Simulation summary

[HISS] Cl on S's site near the interface of amorphous HfO2 on monolayer MoS2, d = 1.3 Å from interface 1 into ML MoS2 (remark: one site in one model; includes a wider rearrangement of the stack; the same calculation in HSE06 missed its lab check): Et − EV (+1/0, ML MoS2) = 1.53 eV